Calculated properties

wurtzite ZnO doped with Zr (4.17% of cation sites), charge-compensated by cation vacancies (4.17% of cation sites), σ = 0, monodomain, single SQS configuration, Zn₄₄Zr₂O₄₈; DFT (PBEsol) (remark: not checked against measurements; the gap is narrow, which makes responses unsure); piezoelectric coefficient e33 1.00 C/m²; piezoelectric coefficient e31 -0.60 C/m²; piezoelectric coefficient e15 -0.46 C/m²; thin-film piezoelectric stress constant e31,f (clamped) -1.19 C/m²
GaN (gallium nitride), B_{Ga}-B_{Ga} complex, charge +1, C1 symmetry, local vibrational mode: the 3rd highest of 13 found about its light atoms, mostly of atoms other than the defect's B and B; r2SCAN meta-GGA (remark: further local modes may be missing); mode kinetic energy fraction on N at 1.53 Å from the defect's B 0.28; proportion of the vibrational mode's kinetic energy carried by an N neighbour 1.52 Å away from the B of the defect (greater share of 2 such neighbours) 0.27; fraction of the mode's kinetic energy on an N atom 1.52 Å from the defect's B (smaller fraction of 2 such atoms) 0.25; proportion of the vibrational mode's kinetic energy carried by the defect B with the larger separation from its closest N 0.09
SiO₂(101) (α-cristobalite, 4.9 single silanols/nm²), band of the N-H stretch of NH bonded to Hf and N (one mode per cell) at the reacting site after the step O-HfCl3* + Me2NNH2 → O-HfCl2(NHNMe2)* + HCl (earlier: HfCl4 binds at O-H and loses Cl as HCl), slab model with a cell area of 1.6 nm²; DFT (PBEsol) (remark: not checked against measurements; the product may have lower forms; rough, from few k-points); infrared intensity per cell, sum of the two in-plane polarizations 6.8 km/mol
surface reaction SiH₃Cl* → SiH₃* + Cl* on CoSi (100), Co/Si-terminated, carrying 8.5 Cl per nm² beforehand, periodic surface cell of 1.17 square nanometres; RPBE//rev-vdW-DF2 (remark: the saddle has no imaginary mode on a rigid slab; the layer rearranges into a higher form than its reference, and a lower one may exist; it binds differently on the clean surface); TS energy shift, covered minus clean surface, gas-referenced 5.18 eV